DFT results

r²SCAN with independent particles and G0W0's gap, at 193 nm run on Li2CaO2 (space group P-3m1, no. 164), gap: G0W0, wavelength: 193, thickness: 500 finished: n at 193 nm (for ħω < direct E_g) = 1.93, refractive-index anisotropy Δn at 193 nm (when below the direct energy gap) = 0.011